Simulation summary

[DFT-PBE] tetragonal ordered Ga0.5Al0.5P (P-4m2), neutral Al_Ga, 32-site supercell, all Δμ = 0 relative to the elemental phases: energy of formation = -0.42 eV
[PET-MAD-S 1.6 (machine-learned potential)] Heusler InAg2Li, neutral V_In, 32-site supercell, all Δμ = 0 relative to the elemental phases: energy of formation = 1.49 eV
[DFT (LDA)] monoclinic ordered GeS0.25Se0.375Te0.375 (Pm), neutral Te_i, 32-site supercell, all Δμ = 0 relative to the elemental phases (remark: doubtful: it includes the strain energy of another functional's geometry): energy of formation = 0.79 eV
[DFT (LDA)] CdMg4S5 (Cm), neutral S vacancy (site 4 of 5), 30-atom cell, from the pure elements (remark: doubtful: it includes the strain energy of another functional's geometry): energy of formation = 4.00 eV